* a bilayer of α-In2Se3-type In2Te3 (fourfold side down) with its upper layer shifted 5/12 of the cell's long diagonal from AbBcA AcCbA stacking, sites lettered from the bottom, anions in capitals, AbBcA BaAcB is at 1/3: r2SCAN+rVV10 (remark: not checked against measurements; rough, as the gap is nearly or fully closed; a layer's own planes slip at some shifts, so it may keep its form only by symmetry) ΔE relative to AbBcA BaAcB stacking 10.91 meV per unit cell, vertical separation between the closest atomic planes of neighboring layers 3.374 Å, potential step (top vacuum minus bottom vacuum) -1843.3 mV